First-principles data

At the DFT-r2SCAN level, orthorhombic Ta5Ru6Al (Immm, #71) shows an Al-site V_zz of -0.60 ×10²¹ V/m², an aluminum electric field gradient (EFG) asymmetry parameter of 0.31, an Al NQCC (absolute value) of 2.12 MHz and a highest nuclear quadrupole resonance frequency of aluminum of 0.623 MHz.
According to r2SCAN+rVV10, monoclinic C15H13BrO3S (P2_1, #4) has a S-site V_zz of 15.8 ×10²¹ V/m², a sulfur electric field gradient (EFG) asymmetry parameter of 0.46, a S NQCC (absolute value) of 26.5 MHz, a highest nuclear quadrupole resonance frequency of sulfur of 13.7 MHz, a Br-site V_zz of 76.3 ×10²¹ V/m² and a bromine electric field gradient (EFG) asymmetry parameter of 0.13.
According to DFT-r2SCAN, monoclinic Ba4Ta2O9 (C2/c, #15) has a Ta-site V_zz of 18.1 ×10²¹ V/m², a tantalum electric field gradient (EFG) asymmetry parameter of 0.88, a Ta NQCC (absolute value) of 1387 MHz and a highest nuclear quadrupole resonance frequency of tantalum of 272 MHz.
At the DFT-r2SCAN level, tetragonal Hf2Zr6Pd3Ag (P4/mmm, #123) shows a Hf-site V_zz of 5.99 ×10²¹ V/m², a hafnium electric field gradient (EFG) asymmetry parameter of 0.00, a Hf NQCC (absolute value) of 488 MHz, a highest nuclear quadrupole resonance frequency of hafnium of 105 MHz, an Ag-site V_zz of -6.46 ×10²¹ V/m² and a silver electric field gradient (EFG) asymmetry parameter of 0.00.
According to DFT-r2SCAN, monoclinic BaBi(CO3)2 (C2/c, #15) has a Ba-site V_zz of 8.08 ×10²¹ V/m², a barium electric field gradient (EFG) asymmetry parameter of 0.48, a Ba NQCC (absolute value) of 46.1 MHz, a highest nuclear quadrupole resonance frequency of barium of 23.9 MHz, a Bi-site V_zz of -130 ×10²¹ V/m² and a bismuth electric field gradient (EFG) asymmetry parameter of 0.16.
According to DFT-r2SCAN, tetragonal Ti2Sb (P4/nmm, #129) has a Sb-site V_zz of -3.50 ×10²¹ V/m², an antimony electric field gradient (EFG) asymmetry parameter of 0.00, a Sb NQCC (absolute value) of 46.0 MHz and a highest nuclear quadrupole resonance frequency of antimony of 13.8 MHz.
According to DFT-r2SCAN, La6RhAg2C (P21/c) has a Rh-site V_zz of -0.99 ×10²¹ V/m², a rhodium electric field gradient (EFG) asymmetry parameter of 0.97, an Ag-site V_zz of -4.98 ×10²¹ V/m², a silver electric field gradient (EFG) asymmetry parameter of 0.85, a C-site V_zz of -0.19 ×10²¹ V/m² and a carbon electric field gradient (EFG) asymmetry parameter of 0.90.
According to r2SCAN+U+rVV10, MnC4H4O4·4H2O (P-1) has a Mn-site V_zz of -2.70 ×10²¹ V/m², a manganese electric field gradient (EFG) asymmetry parameter of 0.79, a Mn NQCC (absolute value) of 21.6 MHz and a highest nuclear quadrupole resonance frequency of manganese of 5.91 MHz.
At the r2SCAN+rVV10 level, triclinic C10H19NO6 (P1, #1) shows a N-site V_zz of -10.5 ×10²¹ V/m², a nitrogen electric field gradient (EFG) asymmetry parameter of 0.06, a N NQCC (absolute value) of 5.18 MHz and a highest nuclear quadrupole resonance frequency of nitrogen of 3.95 MHz.
At the r2SCAN+rVV10 level, monoclinic Cs2KTl3Br6 (C2/m, #12) shows a Cs-site V_zz of -3.18 ×10²¹ V/m², a cesium electric field gradient (EFG) asymmetry parameter of 0.98, a Cs NQCC (absolute value) of 0.264 MHz, a highest nuclear quadrupole resonance frequency of cesium of 0.051 MHz, a K-site V_zz of -1.43 ×10²¹ V/m² and a potassium electric field gradient (EFG) asymmetry parameter of 0.67.
At the DFT-r2SCAN level, orthorhombic caesium tetrafluorobromate (Immm, #71) shows a Cs-site V_zz of -3.71 ×10²¹ V/m², a cesium electric field gradient (EFG) asymmetry parameter of 0.32, a Cs NQCC (absolute value) of 0.307 MHz and a highest nuclear quadrupole resonance frequency of cesium of 0.065 MHz.
At the DFT-r2SCAN level, tetragonal ZrNiZn5 (P4/mmm, #123) shows a Zr-site V_zz of -2.11 ×10²¹ V/m², a zirconium electric field gradient (EFG) asymmetry parameter of 0.00, a Zr NQCC (absolute value) of 8.98 MHz, a highest nuclear quadrupole resonance frequency of zirconium of 2.69 MHz, a Ni-site V_zz of -0.68 ×10²¹ V/m² and a nickel electric field gradient (EFG) asymmetry parameter of 0.00.